Computed values

(001) Ba₃ScSb₃ surface (Cmce); r2SCAN+rVV10; surface energy: 0.4 J/m2
(102) MgBeSi₂N₄ surface (I4̄); DFT (r2SCAN); surface energy: 2.4 J/m2
(010) CsCdZn₃Ga₃Al₂Te₃Se₉ surface (P1); r2SCAN+rVV10; surface energy: 0.5 J/m2
(001) BaPd₄Al₂Si₂ surface (P4/mmm); DFT (r2SCAN); surface energy: 1.0 J/m2